DFT results

r2SCAN meta-GGA gives LiCd2InS4 (I-42m) an enthalpy of formation of -0.97 eV/atom.